{"compound": "wurtzite CoO(0001) with 5.7 bridging OH per nm² (a model of cobalt's native oxide), carrying the product of Ru(dmbd)(CO)3 → Ru(dmbd)(CO)2* + CO", "system": "reaction Ru(dmbd)(CO)2* + H2 → Ru(dmbd)(CO)(H2)* + CO, 1.40 nm² cell", "method": "rev-vdW-DF2//r²SCAN+rVV10", "remark": "not checked against measurements; other bonds change too; this method nearly closes the oxide's gap", "reaction energy from the separated reactants to the adsorbed products [eV]": 0.46, "reaction energy to the fully separated products, referenced to the separated reactants [eV]": 1.38, "desorption energy E_des of the gas-phase product [eV]": 0.92}
{"compound": "Si0.5Ge0.5(100), with OH on each dimer's Si and H on its Ge, on alternate sides of the row", "system": "full inhibitor layer of aniline (bound by aniline → C6H6N* + H*, opening a bond of the surface), 1.22 nm² cell, 3.3 molecules per nm²", "method": "ωB97M-V//r²SCAN+rVV10", "remark": "r2SCAN+rVV10 missed its lab check on layers' densities and losses; this layer may not form", "layer-averaged reaction energy per molecule [eV]": -0.81}
{"compound": "Ru(0001) (clean surface)", "system": "reaction CoCp2 → C10H9Co* + H* (by C-H scission; CoCp2 = bis(cyclopentadienyl)cobalt) at a full inhibitor layer of acetylacetone (enol) (bound by Hacac → C5H7O2* + ½ H2; 2.5 per nm²), 10 Pa gas pressure, 1.57 nm² cell", "method": "transition-state theory on rev-vdW-DF2//r²SCAN+rVV10", "remark": "not checked against measurements; an unconfirmed saddle; the inhibitors move aside, over an unknown barrier; with estimated vibrations", "Ea(from adsorbed state, 250 °C) in the Arrhenius rate law [eV]": 0.75, "log10(k/s⁻¹) from the adsorbed state at 250 °C": 4.5, "decadic logarithm of the reverse reaction rate constant, k in s⁻¹, at 250 °C": 9.3, "log10 of the reaction probability per surface collision at 250 °C": -4.4}
{"compound": "bare Cu(111)", "system": "reaction RuCpEt(CO)2 → Ru(C5H5)Et(CO)* + CO* (RuCpEt(CO)2 = dicarbonyl(cyclopentadienyl)(ethyl)ruthenium) at a full inhibitor layer of butanethiol (bound by BuSH → C4H9S* + ½ H2; 6.1 per nm²), 1.48 nm² cell, gas at 10 Pa", "method": "transition-state theory on r²SCAN+rVV10", "remark": "not checked against measurements; a surface atom is drawn up, over an unknown barrier; from a constrained structure, not a true saddle; its electronic state is in doubt; the final products' energy is unknown; with estimated vibrations", "log10(net TOF / s⁻¹) at 150 °C, without competing reactions": -45.2, "log10(net TOF / s⁻¹) at 250 °C, without competing reactions": -36.9, "log10(net TOF / s⁻¹) at 350 °C, without competing reactions": -31.3}